{"compound": "Fe-langasite Fe3Sr3Si2SbO14", "system": "Zn substitutional on Fe (Zn_{Fe}), 1 in 6", "method": "vdW-DF2", "remark": "not the ground state", "computed E_LUMO − E_HOMO [eV]": 0.000}
{"compound": "Mo2SSe3", "space_group": "Pmm2", "system": "Cr substitutional on Mo (Cr_{Mo}) (site 3 of 4), 1 in 8", "method": "PET-OMat-S (machine-learned potential)", "remark": "doubtful: it includes the strain energy of another functional's geometry", "substitutional energy [eV]": 0.73}
{"compound": "In2Se (0001) surface", "space_group": "P63/mmc", "system": "22.5 Å film", "method": "r2SCAN", "computed band gap [eV]": 0.00}
{"compound": "Ni8V (1 1 0) surface", "space_group": "I4/mmm", "system": "10.4 Å film", "method": "PBEsol", "net magnetization [Bohr magnetons per atom]": 0.21}
{"compound": "NbK3O2SeS", "space_group": "Cm", "method": "SCAN", "hole conductivity effective mass (directional harmonic mean) [m0]": 2.118}
{"compound": "GaIn4As5 (1 0 0) surface", "space_group": "I-4", "system": "9.5 Å film", "method": "PBEsol", "surface formation energy [J/m^2]": 0.77}
{"compound": "VTa8", "space_group": "I4/mmm", "system": "Sc substitutional on Ta (Sc_{Ta}) (14-fold site), 1 in 24", "method": "PBEsol", "density of states within about 0.4 eV of the Fermi energy [states/eV per atom]": 1.367}
{"compound": "PtGaSi", "space_group": "F-43m", "system": "neutral Ga vacancy, 48-atom cell", "method": "r2SCAN", "mean outward relaxation of the nearest neighbours around the defect [Å]": -0.103, "maximum host-atom displacement [Å]": 0.103}
{"compound": "beta-SiC", "system": "Cl substitutional on C (Cl_{C}), 1 in 27", "experimental value": "undoped SiC (β (cubic, diamond-type), F-43m): band gap 2.2 eV", "method": "AM05", "computed largest Eg near the Fermi energy [eV]": 1.055, "computed E_LUMO − E_HOMO [eV]": 0.000}
{"compound": "SiSbSe3", "space_group": "R-3", "method": "rVV10", "Hill shear modulus [GPa]": 14.74, "isotropic Young's modulus in the Voigt–Reuss–Hill (VRH) scheme [GPa]": 38.10, "elastic modulus C11 [GPa]": 75.02, "elastic modulus C12 [GPa]": 28.55, "elastic modulus C13 [GPa]": 15.40}
{"compound": "SrNi2Ge", "space_group": "P63/mmc", "system": "neutral Ni vacancy, 32-atom cell", "method": "r2SCAN", "density of states within about 0.4 eV of the Fermi energy [states/eV per atom]": 0.572}
{"compound": "CdZr (1 0 1) surface", "space_group": "P4/nmm", "system": "8.7 Å film", "method": "LDA", "density of states within about 0.2 eV of the Fermi energy [states/eV per atom]": 1.052}
{"compound": "L21 GaCo2Fe", "system": "Zn substitutional on Co (Zn_{Co}), 12.5% Zn", "method": "PBEsol", "density of states within about 0.4 eV of the Fermi energy [states/eV per atom]": 0.576, "spin polarization near the Fermi level [%]": -26.04, "total spin moment ms of the cell [μ_B]": 19.28, "maximum local spin moment [μ_B]": 2.742}
{"compound": "SnHfS4", "space_group": "P21/m", "method": "r2SCAN+D3(BJ)", "atomic volume [Å3/atom]": 22.7}
{"compound": "V3PtN", "space_group": "C2/m", "method": "PBEsol", "remark": "without LO-TO splitting", "highest Γ-point phonon frequency [cm-1]": 679}
{"compound": "Ni4Nb2TaHfSi8", "space_group": "I4mm", "method": "MACE-MPA-0 (machine-learned potential)", "compression modulus [GPa]": 168}